FeNiTe, isolated sheet
functional: DFT (r2SCAN)
WF: 4.2 eV

CaAuF$_4$ in I4/mcm, neutral V$_{Au}$, 24-atom host supercell
functional: DFT (r2SCAN)
remark: doubtful: the average over energy may be far from the value at the Fermi level itself, and can even change the other way
N(E) within ~0.4 eV of E$_F$: 0.315 states/eV per atom

K$_4$Cu$_2$SbBi in Amm2, Se$_{Sb}$, site fraction 1/4
functional: PBEsol+D3(BJ)
remark: doubtful
cell spin magnetic moment: 0.234 Bohr magnetons
maximum spin magnetic moment on a single atom: 0.016 Bohr magnetons

Cu3GaAl2Se6 in C2, Sn substituting for Al (site 1 of 3), 1 in 8
functional: GAM
remark: doubtful: it includes the strain energy of another functional's geometry
ΔE$_{sub}$: 0.7 eV

VRh$_2$Ga (110) surface in P4/mmm, 7.9 Å thick layer
functional: r2SCAN+SOC
WF: 4.7 eV

LaY$_5$Bi$_6$ (010) surface in C2/m, 20.0 Å thick layer
functional: hybrid DFT (HSE06)
WF: 3.9 eV

stannite-type CZGeS, Pb$_{Zn}$, site fraction 1/4
functional: DFT (r2SCAN)
calculated widest band gap in the vicinity of the Fermi level: 0.341 eV
calculated occupied-unoccupied gap: 0.341 eV
experiment: undoped Cu2ZnGeS4 (stannite, I-42m): band gap 2.25 eV (300 K, direct)

BeCdSe$_2$ in Pmc2$_1$
functional: r2SCAN+D3(BJ)
E$_f$: -0.8 eV/atom

La$_3$Pd$_2$Sn$_4$ (010) surface in C2/m, 7.0 Å thick layer
functional: r2SCAN+SOC
WF: 3.7 eV

Ta$_3$WMo$_8$ in Immm
functional: DFT (PBEsol)
E$_f$: -0.1 eV/atom

ordered Sn$_{0.4}$Ge$_{0.6}$Te in Cm
functional: DD-PBE0
calculated widest band gap in the vicinity of the Fermi level: 0.522 eV
calculated occupied-unoccupied gap: 0.522 eV

VMo2B2 in P4/mbm, (101) surface, 9.6 Å film
functional: r2SCAN+SOC
remark: doubtful: it includes the strain energy of another functional's geometry
specific surface energy: 3.7 J/m²